First-principles data

the gas-phase ion-pair formation e⁻ + Ir(SiH3)(CO)4 → Ir(SiH3)(CO)3⁻ + CO⁺ + e⁻
functional: ωB97M-V//ωB97X-D3(BJ)
remark: not checked against measurements
thermochemical threshold energy at 0 K: 13.45 eV

reaction Ni(Me-amd)2* → Ni(Me-amd)* + Me-amd* on Ni-terminated δ-Ni2Si(100) (axes b < a < c) precovered with 6.4 CH3 per nm², 1.57 nm² cell, Me-amd: N,N'-dimethylacetamidinate
functional: harmonic transition-state theory on rev-vdW-DF2
remark: this method missed its lab check on clean surfaces' barriers; the surface itself rearranges; the layer rearranges into a higher form than its reference, and a lower one may exist; the barrier may be too high, as the path starts above the reactants' lowest state; the saddle has no imaginary mode on a rigid slab; DFT didn't follow the whole path; the saddle is mainly another motion than the bond's breaking; may be too fast, as any rise to the separated fragments isn't counted
log10 of the forward rate constant in s⁻¹ (200 °C): 4.1
log10 of the forward rate constant in s⁻¹ (300 °C): 5.5
log10 of the forward rate constant in s⁻¹ (400 °C): 6.5

the reaction SiBrI3* → SiI3* + Br* on Si-terminated Mo3Si(110)
functional: harmonic transition-state theory on r2SCAN+rVV10//rev-vdW-DF2
remark: the same calculation in rev-vdW-DF2 missed its lab check on barriers; it probably has a faster way to split; no saddle was found on the path
log10 of the forward rate constant in s⁻¹ (200 °C): 8.6
log10 of the forward rate constant in s⁻¹ (300 °C): 9.5
log10 of the forward rate constant in s⁻¹ (400 °C): 10.2
log10 of the backward rate constant in s⁻¹ (300 °C, per site at unit coverages): 5.9
log10 of the reaction probability per collision from the gas (300 °C): 0.0

C substituting for Te in free-standing monolayer 2H-MoTe2
functional: HSE06
remark: such sites, shapes and spins missed their lab check
net spin moment (charge +1): 1 μB
distance from the C atom to its nearest neighbour, Mo (charge +1): 1.98 Å
Bader charge of the C atom (charge +1): -1.05 e
net spin moment (charge 0): 0.0 μB
distance from the C atom to its nearest neighbour, Mo (charge 0): 2.03 Å
Bader charge of the C atom (charge 0): -1.02 e

Si at the coincidence boundary between Mo (110) and Ru (0001), minimum-energy site, one solute / 1.05 nm², 15:16 surface supercell match, θ = 24.7°, Ru strains 3% and 0.9%
functional: r2SCAN
remark: an idealized interface, with no sites tried inside the Ru
shortest Si-Ru distance from the solute: 2.42 Å
shortest Si-Mo distance from the solute: 2.56 Å
Bader charge of the Si solute: -0.37 e
Voronoi volume of the Si solute: 15.0 Å³

amorphous HfO2 film surface with an areal OH density of 6.7/nm², reaction O-H* + Hf(OtBu)4 → O-Hf(OtBu)3* + tBuOH (Hf(OtBu)4 = tetrakis(tert-butoxo)hafnium) at a full inhibitor layer of butanethiol (bound by BuSH + OH* → C4H9S* + H2O; 3.3 per nm²), less one molecule per cell,, supercell area 1.19 nm², p_gas = 10 Pa
functional: transition-state theory on r2SCAN+rVV10
remark: not checked against measurements; an unconfirmed saddle; crowded by its periodic images; one patch of a glass that a learned potential made; the separated products may be too high; with estimated vibrations
log10 of the net rate per site in s⁻¹, ignoring competing reactions (150 °C): 2.0
log10 of the net rate per site in s⁻¹, ignoring competing reactions (250 °C): 0.3
log10 of the net rate per site in s⁻¹, ignoring competing reactions (350 °C): -0.8

bare Ir(111), surface Ir atom (bonded to H and 9 Ir, and to Si of the adsorbate; 0.2 Å above the adsorbate-free surface's top heavy atom) beside reacted SiHCl3 (split into Cl2Si (on Ir), H (on Ir) and Cl (on Ir)), coverage 0.98 per nm²
functional: PBEsol ΔSCF on r2SCAN+rVV10 geometries
remark: its lab check passed, but had no case like this; other products may be lower
core-level Ir 4f7/2 binding energy (from the Fermi level, calibrated to one measured line): 60.73 eV
core-level Ir 4f7/2 binding-energy shift (relative to the substrate's own line): -0.07 eV

glassy Ga2O3, Ga atom (bonded to 4 O; 3.94 Å from the defect) at an O vacancy (charge +2; the missing O was bonded to 3 Ga; nearest metals Ga at 2.2 Å, Ga at 2.3 Å, Ga at 2.7 Å, Ga at 3.3 Å and Ga at 3.8 Å)
functional: r2SCAN
remark: such values missed their lab check; a learned potential made the glass
quadrupole coupling C_Q of ⁷¹Ga: -19.0 MHz
field-gradient asymmetry η: 0.63

solid Zr(C5H4Me)2Cl2, molecular crystal, space group Pnma, 4 formula units per primitive cell, hypothetical packing copied from the Hf analogue
functional: rev-vdW-DF2
density: 1.764 g/cm³
shortest lattice constant: 6.464 Å
middle lattice constant: 12.167 Å
longest lattice constant: 15.338 Å
lowest optical phonon wavenumber at Γ: 25 cm-1

hydrogen-passivated Si0.5Ge0.5(100)-2×1 surface with a single H bonded to every dimer atom, etch step (*Si)2(*SiH)Ge(OH) + H2O(g) + H2O(g) → (*Si)(*SiH)Ge(OH)2 + *SiH + H2O(g) (H2O breaking the Ge-Si back bond, with a second H2O as the proton's relay), reacting Ge: initial d(Ge-O) = 1.81 Å, d(Ge-Si) = 2.40, 2.41, 2.46 Å, 2.41 Å bond broken, 1.22 nm² supercell
functional: r2SCAN+rVV10
remark: one random arrangement of the alloy
zero-point correction to the activation barrier (from the adsorbed state): -0.17 eV
zero-point correction to the transition-state energy (relative to the separated reactants): 0.03 eV
zero-point correction to the co-adsorption energy of both molecules before reaction: 0.20 eV
zero-point correction to the reaction energy (from the separated reactants to the separated products): 0.00 eV

reaction Ni(cyclo[C(CHCH3)CHCHCHCH])(EtCp)* → Ni(EtCp)* + cyclo[C(CHCH3)CHCHCHCH]* on Si-terminated NiSi2(111)
functional: RPBE//rev-vdW-DF2
remark: this method puts whole depositions too far uphill
reaction energy (each species adsorbed separately): -1.83 eV

a-InGaZnO4 (cooling rate 270 K/ps), Ga atom (bonded to 4 O; 3.34 Å from the defect) at interstitial H (charge -1; as H on metal; nearest metals Zn at 1.6 Å, In at 1.8 Å, Zn at 3.0 Å, Ga at 3.2 Å and In at 3.3 Å)
functional: r2SCAN
remark: not checked against measurements; a learned potential made the glass; usually not the lowest form at this charge; includes a lasting rearrangement of the glass; without the cell's charged background, about 0.2 eV higher per unit of positive charge; with the core hole its sign may differ
initial-state Ga 1s binding-energy shift (relative to its element's mean in the defect-free film): -0.38 eV
initial-state Ga 1s binding-energy shift (relative to the same atom without the defect): -0.06 eV

gas-phase reaction Ga(OEt)3 → GaH(OEt)2 + MeCHO
functional: ωB97M(2)//PBE0-D3(BJ)
remark: not checked against measurements
activation enthalpy at 298 K (one step): 154.2 kJ/mol

scandium-doped wurtzite AlN (27.1% of cation sites), (0001) layer biaxially strained by 0%, one Al35Sc13N48 quasirandom cell, no configurational averaging
functional: PBEsol
remark: not checked against measurements
lattice constant a: 3.235 Å
lattice constant c: 4.997 Å

CH3C(O)2CHC(C)O* + O* → CH3C(O)2CC(C)O* + OH* step on the (110) surface of Mo
functional: optB88-vdW//rev-vdW-DF2
remark: the same calculation in rev-vdW-DF2 missed its lab check
activation barrier from the separately adsorbed reactants: 2.19 eV

RuI3 (Pmmn, no. 59)
functional: rev-vdW-DF2
remark: not checked against measurements
harmonic enthalpy of formation at 298 K (from solid Ru and I2 gas at 1 bar): -0.345 eV/atom

cubic Y2O3, platinum substituting for yttrium, Wyckoff position 24d, coordinated by 6 O at an average distance of 2.28 Å
functional: r2SCAN with HSE06 band edges
remark: spin-orbit coupling matters here, and is left out; less sure for a partly filled d or f shell; the host's gap may be too narrow
transition level above valence band (+2/+1): 1.20 eV
transition level below conduction band (+2/+1): 4.45 eV
transition level above valence band (-1/-3): 3.84 eV
transition level below conduction band (-1/-3): 1.81 eV

Al2Lu (Fd-3m, no. 227), at stoichiometry
functional: PBEsol + transition-state theory with r2SCAN vibrations
remark: the same calculation in r2SCAN missed its lab check on diffusion in compounds; a lower path may exist
Arrhenius activation energy at 300 °C of the net-transport (not tracer) diffusivity of Al: 2.31 eV
log10 of the net-transport (not tracer) diffusivity of Al in cm²/s at 100 °C: -32.2
log10 of the net-transport (not tracer) diffusivity of Al in cm²/s at 300 °C: -21.3
log10 of the net-transport (not tracer) diffusivity of Al in cm²/s at 400 °C: -18.3

bare W(110) slab, reaction HfCp(NMe2)3 → Hf(C5H5)(NMe2)2* + NMe2* (HfCp(NMe2)3 = (cyclopentadienyl)tris(dimethylamido)hafnium) at a full inhibitor layer of benzotriazole (bound by benzotriazole → C6H5N3*; 2.0 per nm²), supercell area 1.48 nm², p_gas = 10 Pa
functional: transition-state theory on r2SCAN+rVV10
remark: not checked against measurements; an unconfirmed saddle; the product can fall back, so it assumes a further step that takes 1 s; with estimated vibrations
log10 of the net rate per site in s⁻¹, ignoring competing reactions (150 °C): -23.9
log10 of the net rate per site in s⁻¹, ignoring competing reactions (250 °C): -23.1
log10 of the net rate per site in s⁻¹, ignoring competing reactions (350 °C): -22.6

the gas-phase dissociation nPrCHO → CH3CH2CH2CO + H, parent molecule: butanal
functional: ωB97M-V//ωB97X-D3(BJ)
remark: not checked against measurements
bond dissociation energy at 0 K: 3.75 eV

Al (Fm-3m), H-O pair (interstitial H and interstitial O), 108-site supercell
functional: RPBE on rescaled r2SCAN geometries
remark: not checked against measurements; takes r2SCAN's k-mesh correction, which is too large for this functional
binding energy (of the most stable configuration found, positive if they attract): 0.108 eV

clean Cu(111) surface versus an a-HfO2 surface with 6.7 OH groups per nm², initial uptake of bis(cyclopentadienyl)dimethylhafnium after the inhibitor bis(dimethylamino)dimethylsilane (100 Pa; a layer with a one-molecule gap in each cell wherever it stays), partial pressure of the precursor: 10 Pa
functional: transition-state theory on r2SCAN+rVV10 (no better than guessing on published processes)
remark: this method missed its lab check on sticking probabilities; first steps on ideal surfaces, not a film's selectivity; one patch of a glass that a learned potential made; the limits are for a further step that takes 1 s or no time; this approach missed its lab check on selectivity; uptake on Cu(111) may be too high; uptake on HfO2 is rough
lower limit of log10 of the uptake rate on Cu(111) over that on HfO2 (150 °C): -1.1
lower limit of log10 of the uptake rate on Cu(111) over that on HfO2 (250 °C): -2.0
lower limit of log10 of the uptake rate on Cu(111) over that on HfO2 (350 °C): -1.4
upper limit of log10 of the uptake rate on Cu(111) over that on HfO2 (150 °C): 3.6
upper limit of log10 of the uptake rate on Cu(111) over that on HfO2 (250 °C): 3.2
upper limit of log10 of the uptake rate on Cu(111) over that on HfO2 (350 °C): 2.8

aqueous conversion of [La(HO2)2(H2O)5]⁺ (distorted tricapped trigonal prismatic, singlet, ligand bound by 2 O and 2 OH, protonated at coordinated O ×2) to [La(HO2)2(H2O)6]⁺ (capped square antiprismatic, singlet, ligand bound by 2 O and 1 OH, protonated at O and coordinated O), balanced by liquid water; ligand, in any protonation state: peroxide
functional: PBE0-D3(BJ)/SMD//B3LYP-D4 with no outer waters
remark: not checked against measurements
standard Gibbs energy change at 25 °C: 18.6 kJ/mol

a-InGaZnO (In:Ga:Zn = 10:1:1), O atom (bonded to 2 In and 2 Zn; 2.97 Å from the defect) at interstitial H (charge +1; as a hydroxyl; nearest metals Zn at 2.2 Å, In at 2.5 Å, In at 2.6 Å, In at 2.7 Å and In at 2.9 Å)
functional: HSE06 on r2SCAN geometries
remark: such values missed their lab check; a learned potential made the glass
quadrupole coupling C_Q of ¹⁷O: 1.93 MHz

alpha-Al2O3 (R-3c, no. 167), zirconium substituting for aluminum, charge 0, spin 1/2, about C1 symmetry, nucleus: O with 3 Al at 1.82 to 1.94 Å and 1 Zr at 2.09 Å, 2.09 Å from the atom with the most spin
functional: DD-PBE0 on HSE06 geometries
isotropic ¹⁷O hyperfine coupling a: -0.35 MHz
axial ¹⁷O hyperfine coupling b (A∥ = a + 2b): -5.28 MHz
quadrupole coupling eQVzz/h of ¹⁷O: -2.71 MHz
net spin on the atom (in its Voronoi cell): 0.062 electrons

the reaction C2H4* → 2 CH2* on Al/Sc-terminated Al3Sc(111)
functional: rev-vdW-DF2
C-C distance in the transition state (breaking bond): 2.28 Å
magnitude of the transition state's imaginary frequency (rigid slab): 332 cm-1
net Bader charge on the adsorbate in the transition state: -1.99 e
zero-point correction to the forward barrier: -0.13 eV

MoPt2 (Immm, no. 71), r2SCAN-optimized geometry with lattice parameters a < b < c
functional: r2SCAN + Boltzmann transport with a constant mean free path
remark: this method missed its lab check; the lattice has imaginary phonons at 295 K in one or more functionals; so anisotropic that a polycrystal's value can lie far from the mean
ordinary weak-field Hall coefficient at 295 K (negative if electron-like) (field along a): 1.66 ×10⁻¹⁰ m³/C
ordinary weak-field Hall coefficient at 295 K (negative if electron-like) (field along b): 0.174 ×10⁻¹⁰ m³/C
ordinary weak-field Hall coefficient at 295 K (negative if electron-like) (field along c): 1.32 ×10⁻¹⁰ m³/C
ordinary weak-field Hall coefficient at 295 K (negative if electron-like) (averaged over directions): 1.05 ×10⁻¹⁰ m³/C

unsupported 6-cation-layer (001) slab cleaved from ferroelectric o-HfO2 (Pca21), polar axis c, 1×2 cell, with 2 × (OH⁻ added on the positive face and H⁺ added on the negative face), doped with 1 Nb for Hf and 1 N for O per 52 Å² cell, dopants in the middle layers
functional: r2SCAN+rVV10
remark: not checked against measurements
shortest distance from Nb to N: 1.97 Å
mean change in the bond vectors far from the dopants: 0.02 Å

the gas-phase ion-pair formation e⁻ + Mo(iPrCp)2H → Mo(iPrCp)H⁺ + iPrCp⁻ + e⁻
functional: r2SCAN-D4//ωB97X-D3(BJ)
remark: not checked against measurements; a ground state's spin is unsure
thermochemical threshold energy at 0 K: 9.19 eV

amorphous In-Zn-O with In:Zn = 1:3, O atom (of a hydroxyl; neighbours Zn at 1.98 Å (which has 4 O), In at 2.28 Å (5 O); H at 0.987 Å; 0.99 Å from the defect) at interstitial H (charge +1; as a hydroxyl; nearest metals Zn at 2.3 Å, In at 2.7 Å, Zn at 2.7 Å, Zn at 2.8 Å and In at 2.8 Å)
functional: LAK with a full core hole on r2SCAN geometries
remark: such values missed their lab check; a learned potential made the glass
shift of the onset of the O K-edge absorption (relative to the same atom without the defect): 1.71 eV
shift of the centroid of the O K-edge absorption (relative to the same atom without the defect): 0.84 eV

one Ta atom on free-standing monolayer 1H-WS2 with a vacancy of one W and all its six S neighbours
functional: r2SCAN+rVV10
remark: this method missed its lab check; includes a lasting relaxation of the sheet; the empty opening is metastable
binding energy (at its deepest site, against the free atom, positive if bound): 9.93 eV
energy relative to the free atom (at the transition state for passing through): -9.49 eV
energy relative to bulk Ta (at its deepest site): -1.62 eV
energy relative to bulk Ta (at the transition state for passing through): -1.18 eV
energy relative to an adatom on the pristine sheet (at its deepest site): -7.58 eV
energy relative to an adatom on the pristine sheet (at the transition state for passing through): -7.14 eV

β-Si3N4 (P6_3/m, no. 176), oxygen–oxygen complex (O(i)–O(i)), charge -1, spin 1/2, about C1 symmetry, nucleus: N with 1 N at 1.36 Å and 2 Si at 1.71 to 2.14 Å, part of the defect and with the most spin
functional: HSE06
net p spin on the atom (in its PAW sphere): 0.498 electrons